Simulation summary

## monoclinic Zn4SeTe3 (No. 8)
GGA-PBE results
lattice parameter a: 7.423 angstrom
length of lattice vector b: 4.289 angstrom
c lattice constant: 14.19 angstrom
mass per unit volume: 5.400 g/cm3
⟨dNN⟩: 2.595 angstrom
average distance d_avg from Te to the 4 nearest atoms: 2.648 angstrom

## rhombohedral NiAl (No. 166), (11-20) facet, t_film = 6.8 Å
GGA-PBE results
remark: doubtful: it includes the strain energy of another functional's geometry
surface energy: 1.72 J/m2